Ti3OsB4 [Amm2, No. 38] by DFT (PBEsol) -> bulk modulus K 259 GPa
ErFe2B2 [I4/mmm] by r2SCAN meta-GGA -> bulk modulus K 171 GPa